Simulation summary

We ran r2SCAN on HSE06 geometries on an Y atom occupying a Ge lattice site in alpha-quartz germanium(IV) oxide (charge +1, spin 1, about C1 symmetry, nucleus: Ge with 4 O at 1.72 to 1.81 Å, 4.04 Å from the atom with the most spin) (remark: a lower, rearranged state exists; the ground state is unsure) and found that its C<sub>Q</sub>(⁷³Ge) is -27.0 MHz and its Voronoi spin population of the atom is -0.010 electrons.